Computed values

KAlSb (space group C2/m) by DFT-r2SCAN => directionally averaged hole effective mass (harmonic mean) 0.465 mₑ
Rb2SrCaAsP (space group Pm), superlattice, 2/2 stacking by DFT-PBEsol => directionally averaged hole effective mass (harmonic mean) 0.961 mₑ, Hill shear modulus 9.65 GPa, Young's modulus (Voigt–Reuss–Hill average) 25.21 GPa, Voigt-Reuss-Hill Poisson ratio ν_VRH 0.306, longitudinal sound speed in the polycrystalline material 3.291 km s⁻¹, shear sound speed (polycrystalline) 1.742 km s⁻¹
Cu2C2N2SeS (space group P3m1), 1 + 1 superlattice by DFT-r2SCAN => directionally averaged hole effective mass (harmonic mean) 0.646 mₑ
LiCaCl3 (space group R3c) by DFT-HSE06 => directionally averaged hole effective mass (harmonic mean) 1.371 mₑ
Cs2BaSrSb2 (space group Pccm), superlattice, 1/1 stacking by mBJ => directionally averaged hole effective mass (harmonic mean) 1.372 mₑ
Th2SnPbS6 (space group P-1), superlattice, 2/2 stacking by DFT-r2SCAN => directionally averaged hole effective mass (harmonic mean) 0.634 mₑ
SrCaGe2O6 (space group P4/mmm), superlattice, 1/1 stacking by DFT-HSE06 (remark: doubtful) => directionally averaged hole effective mass (harmonic mean) 0.915 mₑ
monoclinic YNbO4 by DFT-PBEsol => directionally averaged hole effective mass (harmonic mean) 1.769 mₑ
Yb4Bi2O (space group I4/mmm) by DFT-r2SCAN => directionally averaged hole effective mass (harmonic mean) 0.167 mₑ
Ba2AlGaSn2H2 (space group P3m1), superlattice, 2/2 stacking by DFT-r2SCAN => directionally averaged hole effective mass (harmonic mean) 0.135 mₑ
chalcopyrite ZnSiAs2 by DFT-r2SCAN => directionally averaged hole effective mass (harmonic mean) 0.193 mₑ
KCuC2 (space group P42/mmc) by mBJ (remark: doubtful) => directionally averaged hole effective mass (harmonic mean) 3.760 mₑ
3R-CuGaO2 by DFT-PBEsol (remark: doubtful) => directionally averaged hole effective mass (harmonic mean) 1.562 mₑ
GeSSe (space group C2/m) by rev-vdW-DF2 => directionally averaged hole effective mass (harmonic mean) 1.362 mₑ
MgCdZn2Se4 (space group Pmm2) by DFT-HSE06 => directionally averaged hole effective mass (harmonic mean) 0.396 mₑ
RuPSe (space group P21/c) by mTASK => directionally averaged hole effective mass (harmonic mean) 0.548 mₑ
RbK2Cu3P2 (space group R-3m) by DFT-r2SCAN => directionally averaged hole effective mass (harmonic mean) 0.838 mₑ
Sn2Ge2SeSTe2 (space group Pc), 2 + 2 superlattice by DFT-PBEsol (remark: doubtful) => directionally averaged hole effective mass (harmonic mean) 0.184 mₑ
BaMgO4 (space group C2) by DFT-r2SCAN (remark: doubtful) => directionally averaged hole effective mass (harmonic mean) 2.501 mₑ
AlGaTe3 (space group Imm2), superlattice, 1/1 stacking by DFT-r2SCAN => directionally averaged hole effective mass (harmonic mean) 0.370 mₑ, median of the optical transition energies 4.787 eV
Rb2Al2AsP (space group P2/c), 2 + 2 superlattice by MS1 => directionally averaged hole effective mass (harmonic mean) 0.523 mₑ
Cd3MgSe2S2 (space group R3m), 4 + 4 superlattice by DFT-r2SCAN => directionally averaged hole effective mass (harmonic mean) 0.430 mₑ
CdSiAsP (space group P-4), 2 + 2 superlattice by LMBJ => directionally averaged hole effective mass (harmonic mean) 0.336 mₑ
Y2C3N6 (space group C2/m) by DFT-PBEsol (remark: doubtful) => directionally averaged hole effective mass (harmonic mean) 1.456 mₑ